Calculated properties

tetragonal V2MnRu3 intermetallic [P4/mmm], (101) face, 5.7 Å slab; DFT-PBEsol (remark: not the ground state; doubtful); surface energy: 3.0 J/m²